Computed values

Q: What does HSE06 give for NaCl-type CeS?
A: The elastic constant C$_{44}$ is 28.09 GPa, the Poisson's ratio (Hill) is 0.270, the polycrystalline longitudinal sound velocity is 5.111 km/s, the transverse sound velocity v$_t$ of the polycrystalline aggregate is 2.871 km/s and the Debye temperature Θ$_D$ from the average sound velocity is 340.4 K.

Q: What does HSE03 give for TiZnCd2 in P4/mmm (remark: doubtful: differences from other cells or methods may come from unequal k-meshes, smearings or other settings)?
A: The elastic constant C$_{44}$ is 53.48 GPa.

Q: What does PET-OMat-S (machine-learned potential) give for Mn$_2$Fe$_3$Pt$_2$Ni$_3$ in P4/mmm (remark: not the ground state)?
A: The elastic constant C$_{44}$ is 98.73 GPa, the Poisson's ratio (Hill) is 0.322, the polycrystalline longitudinal sound velocity is 4.917 km/s, the transverse sound velocity v$_t$ of the polycrystalline aggregate is 2.519 km/s and the Debye temperature Θ$_D$ from the average sound velocity is 359.3 K.

Task: estimate the PET-OMAD-S (machine-learned potential) result for Pb3HgS4 in P4/mmm.
Answer: elastic constant C$_{44}$ 12.39 GPa, Poisson's ratio (Hill) 0.314, polycrystalline longitudinal sound velocity 3.265 km/s, transverse sound velocity v$_t$ of the polycrystalline aggregate 1.702 km/s and Debye temperature Θ$_D$ from the average sound velocity 195.3 K

Task: estimate the PET-OMat-S (machine-learned potential) result for NaLiWO4 in I-4.
Answer: elastic constant C$_{44}$ 14.27 GPa, Poisson's ratio (Hill) 0.347, polycrystalline longitudinal sound velocity 3.237 km/s, transverse sound velocity v$_t$ of the polycrystalline aggregate 1.568 km/s and Debye temperature Θ$_D$ from the average sound velocity 204.0 K

Task: estimate the MACE-MPA-0 (machine-learned potential) result for SrRh4P3 in P4/mmm.
Answer: elastic constant C$_{44}$ 17.62 GPa, Poisson's ratio (Hill) 0.312, polycrystalline longitudinal sound velocity 4.403 km/s, transverse sound velocity v$_t$ of the polycrystalline aggregate 2.303 km/s and Debye temperature Θ$_D$ from the average sound velocity 298.4 K

Task: estimate the HSE06 result for ordered Fe$_3$Al$_{0.5}$Ga$_{0.5}$Si$_2$ in P6/mmm (remark: doubtful).
Answer: elastic constant C$_{44}$ 50.86 GPa, Poisson's ratio (Hill) 0.228, polycrystalline longitudinal sound velocity 6.705 km/s, transverse sound velocity v$_t$ of the polycrystalline aggregate 3.978 km/s and Debye temperature Θ$_D$ from the average sound velocity 544.4 K

Task: estimate the vdW-DF-C09 result for SrY$_2$H$_8$ in P4/mmm.
Answer: elastic constant C$_{44}$ 23.50 GPa, Poisson's ratio (Hill) 0.233, polycrystalline longitudinal sound velocity 5.259 km/s, transverse sound velocity v$_t$ of the polycrystalline aggregate 3.104 km/s and Debye temperature Θ$_D$ from the average sound velocity 421.0 K

Task: estimate the MACE-MPA-0 (machine-learned potential) result for Nb$_2$Cr$_3$Mo$_4$ in P-3m1.
Answer: elastic constant C$_{44}$ 126.4 GPa, Poisson's ratio (Hill) 0.356, polycrystalline longitudinal sound velocity 6.679 km/s, transverse sound velocity v$_t$ of the polycrystalline aggregate 3.156 km/s and Debye temperature Θ$_D$ from the average sound velocity 428.7 K

Task: estimate the rev-vdW-DF2 result for β1-Ni$_3$Si.
Answer: elastic constant C$_{44}$ 133.5 GPa, Poisson's ratio (Hill) 0.291, polycrystalline longitudinal sound velocity 6.748 km/s, transverse sound velocity v$_t$ of the polycrystalline aggregate 3.666 km/s and Debye temperature Θ$_D$ from the average sound velocity 554.2 K

Q: What does SevenNet-0 (machine-learned potential) give for LaErCu2Si2 in P-3m1?
A: The elastic constant C$_{44}$ is 33.62 GPa, the Poisson's ratio (Hill) is 0.343, the polycrystalline longitudinal sound velocity is 4.355 km/s, the transverse sound velocity v$_t$ of the polycrystalline aggregate is 2.128 km/s and the Debye temperature Θ$_D$ from the average sound velocity is 263.6 K.

Task: estimate the MACE-MPA-0 (machine-learned potential) result for Pd$_2$Cu$_3$In$_3$ in P-62m (remark: doubtful: it relaxed to a cell whose proportions differ from the given one's by over 8%).
Answer: elastic constant C$_{44}$ 37.81 GPa, Poisson's ratio (Hill) 0.411, polycrystalline longitudinal sound velocity 3.506 km/s, transverse sound velocity v$_t$ of the polycrystalline aggregate 1.365 km/s and Debye temperature Θ$_D$ from the average sound velocity 177.6 K

Q: What does MACE-MPA-0 (machine-learned potential) give for Ca$_2$LuCo$_7$P$_3$ in I-4m2?
A: The elastic constant C$_{44}$ is 48.45 GPa, the Poisson's ratio (Hill) is 0.337, the polycrystalline longitudinal sound velocity is 5.422 km/s, the transverse sound velocity v$_t$ of the polycrystalline aggregate is 2.688 km/s and the Debye temperature Θ$_D$ from the average sound velocity is 368.4 K.

Q: What does PET-OMat-S (machine-learned potential) give for Co$_4$NiCu in P-6?
A: The elastic constant C$_{44}$ is 70.82 GPa, the Poisson's ratio (Hill) is 0.309, the polycrystalline longitudinal sound velocity is 5.768 km/s, the transverse sound velocity v$_t$ of the polycrystalline aggregate is 3.035 km/s and the Debye temperature Θ$_D$ from the average sound velocity is 454.8 K.

Task: estimate the PET-OMat-S (machine-learned potential) result for PdNi5 in P-62m.
Answer: elastic constant C$_{44}$ 49.20 GPa, Poisson's ratio (Hill) 0.351, polycrystalline longitudinal sound velocity 5.410 km/s, transverse sound velocity v$_t$ of the polycrystalline aggregate 2.594 km/s and Debye temperature Θ$_D$ from the average sound velocity 383.1 K

Q: What does MACE-MPA-0 (machine-learned potential) give for BaHOBr in P6$_3$mc (lattice fixed to that of SrHOBr)?
A: The elastic constant C$_{44}$ is 8.19 GPa, the Poisson's ratio (Hill) is 0.411, the polycrystalline longitudinal sound velocity is 3.726 km/s, the transverse sound velocity v$_t$ of the polycrystalline aggregate is 1.447 km/s and the Debye temperature Θ$_D$ from the average sound velocity is 177.6 K.

Q: What does SevenNet-0 (machine-learned potential) give for CaAu$_3$Ni$_2$ in P6/mmm (lattice fixed to that of BaAu$_3$Ni$_2$)?
A: The elastic constant C$_{44}$ is 22.69 GPa, the Poisson's ratio (Hill) is 0.350, the polycrystalline longitudinal sound velocity is 3.470 km/s, the transverse sound velocity v$_t$ of the polycrystalline aggregate is 1.667 km/s and the Debye temperature Θ$_D$ from the average sound velocity is 207.3 K.

Task: estimate the SevenNet-0 (machine-learned potential) result for Ca$_2$IrO$_4$ in P4/mmm.
Answer: elastic constant C$_{44}$ 19.68 GPa, max. Γ phonon freq. (computed cell) 691.5 1/cm, Poisson's ratio (Hill) 0.323, polycrystalline longitudinal sound velocity 4.340 km/s, transverse sound velocity v$_t$ of the polycrystalline aggregate 2.221 km/s and Debye temperature Θ$_D$ from the average sound velocity 304.6 K

Q: What does MACE-MPA-0 (machine-learned potential) give for Sc$_2$CuO$_4$ in I4/mmm?
A: The elastic constant C$_{44}$ is 2.31 GPa and the Poisson's ratio (Hill) is 0.367.

Q: What does PBEsol give for ordered Zn$_{0.5}$Hg$_{0.5}$S$_{0.25}$Se$_{0.75}$ in P3m1?
A: The elastic constant C$_{44}$ is 17.18 GPa, the Poisson's ratio (Hill) is 0.350, the polycrystalline longitudinal sound velocity is 3.551 km/s, the transverse sound velocity v$_t$ of the polycrystalline aggregate is 1.705 km/s and the Debye temperature Θ$_D$ from the average sound velocity is 195.9 K.

Task: estimate the SevenNet-l3i5 (machine-learned potential) result for LiOH in R3m.
Answer: elastic constant C$_{44}$ 19.77 GPa, Poisson's ratio (Hill) 0.260, polycrystalline longitudinal sound velocity 7.047 km/s, transverse sound velocity v$_t$ of the polycrystalline aggregate 4.015 km/s and Debye temperature Θ$_D$ from the average sound velocity 659.0 K

Q: What does PET-OMat-S (machine-learned potential) give for Pt$_5$AgP in P4/mmm?
A: The elastic constant C$_{44}$ is 37.96 GPa, the Poisson's ratio (Hill) is 0.395, the polycrystalline longitudinal sound velocity is 3.891 km/s, the transverse sound velocity v$_t$ of the polycrystalline aggregate is 1.619 km/s and the Debye temperature Θ$_D$ from the average sound velocity is 217.2 K.

Task: estimate the PET-OMAD-S (machine-learned potential) result for Pb6Se5Te in P-3m1.
Answer: elastic constant C$_{44}$ 40.95 GPa, Poisson's ratio (Hill) 0.297, polycrystalline longitudinal sound velocity 3.000 km/s, transverse sound velocity v$_t$ of the polycrystalline aggregate 1.611 km/s and Debye temperature Θ$_D$ from the average sound velocity 173.9 K

Task: estimate the SevenNet-l3i5 (machine-learned potential) result for CoP$_2$O$_6$ in P-31m (lattice fixed to that of CoAs$_2$O$_6$).
Answer: elastic constant C$_{44}$ 24.59 GPa, Poisson's ratio (Hill) 0.272, polycrystalline longitudinal sound velocity 5.731 km/s, transverse sound velocity v$_t$ of the polycrystalline aggregate 3.205 km/s and Debye temperature Θ$_D$ from the average sound velocity 487.7 K